Computed values

* Cr2SeCl8 [C2/m], double counting: following, kelvin: 600: PBEsol+DMFT at 600 K DMFT magnetic-ion character of the band-edge states (lesser of the two edge values, 0 if there is no gap or a broad band defines it) 50 %, mean long-time local moment on chromium in dynamical mean-field theory 3.0 μ_B
* TaVMn [Imma], double counting: fixed, kelvin: 600: PBEsol+DMFT at 600 K with a fixed double counting DMFT magnetic-ion character of the band-edge states (lesser of the two edge values, 0 if there is no gap or a broad band defines it) 0.0 %, mean long-time local moment on manganese in dynamical mean-field theory 0.5 μ_B
* Ba2FeReO6 [#186], double counting: following, kelvin: 600: PBEsol+DMFT at 600 K DMFT magnetic-ion character of the band-edge states (lesser of the two edge values, 0 if there is no gap or a broad band defines it) 0.0 %
* 3R-AgNiO2 [#166], double counting: fixed, kelvin: 600: PBEsol+DMFT at 600 K with a fixed double counting DMFT magnetic-ion character of the band-edge states (lesser of the two edge values, 0 if there is no gap or a broad band defines it) 0.0 %
* CoGe(BO3)2 [R-3], double counting: following, kelvin: 1200: PBEsol+DMFT at 1200 K DMFT magnetic-ion character of the band-edge states (lesser of the two edge values, 0 if there is no gap or a broad band defines it) 0.0 %
* BaRuO3 [#194], double counting: following, kelvin: 600: PBEsol+DMFT at 600 K DMFT magnetic-ion character of the band-edge states (lesser of the two edge values, 0 if there is no gap or a broad band defines it) 0.0 %
* V4Sb2H [#139], double counting: fixed, kelvin: 600: PBEsol+DMFT at 600 K with a fixed double counting DMFT magnetic-ion character of the band-edge states (lesser of the two edge values, 0 if there is no gap or a broad band defines it) 0.0 %
* MgMnHg2 [#225], double counting: fixed, kelvin: 600: PBEsol+DMFT at 600 K with a fixed double counting DMFT magnetic-ion character of the band-edge states (lesser of the two edge values, 0 if there is no gap or a broad band defines it) 0.0 %